Compound, Symmetry, Case, Method, Remark, Result
BaMg, -, "(101) film, about 12 Å thick, with Sr for the outermost Ba", GGA-PBEsol, -, N(E) within ~0.2 eV of EF 0.909 states/eV per atom
Hf1 N2 V2 W1, "P4mm, No. 99", "(110) slab, 8.7 Å thick", r²SCAN, -, N(E) within ~0.2 eV of EF 0.634 states/eV per atom
Nb6Mo5Ge, Immm, "(001) surface, 13.5 Å film", HSE, -, N(E) within ~0.2 eV of EF 0.560 states/eV per atom
Al1 Ga2 La1 Mg1, "I4̄m2, No. 119", -, LDA, -, N(E) within ~0.2 eV of EF 0.450 states/eV per atom
Ag1 W6, "R3̄, No. 148", "(112̄0) slab, 11.9 Å thick", r²SCAN, -, N(E) within ~0.2 eV of EF 0.773 states/eV per atom
Ge2 Hf2 Pt1, "C2/m, No. 12", -, r²SCAN, -, N(E) within ~0.2 eV of EF 0.361 states/eV per atom
L21 CeCu₂In, -, "(110) slab, 4.7 Å thick", GGA-PBEsol, doubtful, N(E) within ~0.2 eV of EF 2.851 states/eV per atom
Sc4AgZn, P4/mmm, "(110) surface, 9.2 Å film", HSEsol, -, N(E) within ~0.2 eV of EF 0.733 states/eV per atom
La2Sb, P4/nmm, "(101) surface, 4.1 Å film", r²SCAN, -, N(E) within ~0.2 eV of EF 1.067 states/eV per atom
Be1 Cu1, "Pm3̄m, No. 221", "(110) slab, 9.4 Å thick", r²SCAN+D4, -, N(E) within ~0.2 eV of EF 0.252 states/eV per atom
In1 Sn2 Zr1, "P4/mmm, No. 123", "(110) slab, 8.2 Å thick", GGA-PBEsol, doubtful, N(E) within ~0.2 eV of EF 0.651 states/eV per atom
ordered CdSe₀.₅Te₀.₅, "P4/nmm, No. 129", -, vdW-DF3-opt2, -, N(E) within ~0.2 eV of EF 0.357 states/eV per atom
Au1 Ba2 Mg1, "R3m, No. 160", "(112̄0) slab, 14.2 Å thick", GGA-PBEsol, -, N(E) within ~0.2 eV of EF 0.905 states/eV per atom
TmPtP, P-6m2, -, PBEsol+U+SOC, -, N(E) within ~0.2 eV of EF 0.965 states/eV per atom; maximum local spin moment 1.668 μB; largest single-atom μ_orb (magnitude) 2.972 μB
Ni2 Si4 Zr3, "C2/m, No. 12", "(110) slab, 10.8 Å thick", r²SCAN+rVV10, -, N(E) within ~0.2 eV of EF 0.371 states/eV per atom
Al1 Ba1 Cu2, "Pmmn, No. 59", -, r²SCAN+D4, -, N(E) within ~0.2 eV of EF 0.529 states/eV per atom
C2 N3 Zr5, "I4/mmm, No. 139", "(110) slab, 9.2 Å thick", r²SCAN, -, N(E) within ~0.2 eV of EF 0.204 states/eV per atom
Y5AuTe4, -, "(001) film, about 9 Å thick (on the ordered crystal's own axes)", HSE, -, N(E) within ~0.2 eV of EF 0.583 states/eV per atom
Sc5SiS4, I4/m, "(110) surface, 17.5 Å film", LDA, -, N(E) within ~0.2 eV of EF 0.458 states/eV per atom
B2 Fe2 La3 N3, "I4/mmm, No. 139", -, LDA, -, N(E) within ~0.2 eV of EF 0.374 states/eV per atom; spin polarisation of the electronic states near the Fermi level -0.25 %; maximum local spin moment 1.848 μB
Cr5 V3, "P4/mmm, No. 123", "(110) slab, 4.0 Å thick", LDA, -, N(E) within ~0.2 eV of EF 1.805 states/eV per atom
AuSn5P4, I4/mmm, "(110) surface, 11.1 Å film", rev-vdW-DF2, -, N(E) within ~0.2 eV of EF 0.417 states/eV per atom
Ni5 P1 Pt6, "Immm, No. 71", "(001) slab, 11.5 Å thick", r²SCAN+rVV10, -, N(E) within ~0.2 eV of EF 0.975 states/eV per atom; spin polarisation of the electronic states near the Fermi level -53.69 %; maximum local spin moment 1.062 μB
TaSn3S2Se6, P2/m, "sheet, 2 layers", HSE12s, -, N(E) within ~0.2 eV of EF 0.123 states/eV per atom
Nb1 Ni1 Si1, "Pnma, No. 62", "(001) slab, 14.0 Å thick", SG4, -, N(E) within ~0.2 eV of EF 0.807 states/eV per atom
Al1 Fe2, "I4₁/amd, No. 141", "(001) slab, 16.7 Å thick", GGA-PBEsol, -, N(E) within ~0.2 eV of EF 0.797 states/eV per atom; spin polarisation of the electronic states near the Fermi level -44.89 %; maximum local spin moment 2.295 μB
Hf2VPt, P4/mmm, -, BLYP, -, N(E) within ~0.2 eV of EF 0.992 states/eV per atom; average band velocity magnitude at EF 3.644 10⁵ m/s
Ni2 Sb1 Sn1, -, "(010) film, thickness ≈ 10 Å, indices referred to the ordered cell, Ge substituted for the outermost Sn", r²SCAN, -, N(E) within ~0.2 eV of EF 0.517 states/eV per atom
Hf1 In1 Ni1 Pt1, -, "(110) film, approximately 9 Å thick, with Ga on the outermost In sites", optB88-vdW, -, N(E) within ~0.2 eV of EF 0.692 states/eV per atom
Cu2 Si1, "P6̄2m, No. 189", "(101̄0) slab, 15.9 Å thick", LDA, -, N(E) within ~0.2 eV of EF 0.278 states/eV per atom
N1 V2 Zn1, "P6₃/mmc, No. 194", "(101̄0) slab, 12.4 Å thick", HSE, -, N(E) within ~0.2 eV of EF 0.375 states/eV per atom
Co3 Fe4, "R3̄m, No. 166", -, GGA-PBEsol, -, N(E) within ~0.2 eV of EF 0.645 states/eV per atom; spin polarisation of the electronic states near the Fermi level -51.89 %; maximum local spin moment 2.719 μB